{"compound": "KCsS", "space_group": "P63/mmc", "method": "MACE-MPA-0 (machine-learned potential)", "remark": "without LO-TO splitting", "highest-frequency Γ mode without LO–TO splitting [1/cm]": 153}
{"compound": "La3In2", "space_group": "I4/mmm, tetragonal", "method": "LDA", "DOS near E_F (about ±0.2 eV) [states/eV per atom]": 1.219}
{"compound": "TaPd", "space_group": "P4/mmm, tetragonal", "method": "r2SCAN", "unit cell dimension a [Å]": 2.798, "length of lattice vector c [Å]": 4.098, "theoretical density [g/cm^3]": 14.87, "average nearest-neighbor distance ⟨d_NN⟩ [Å]": 2.798}
{"compound": "CaLaCeZn", "space_group": "I4/mmm, tetragonal", "method": "PBEsol+SOC", "magnetization M [μ_B/atom]": 0.26}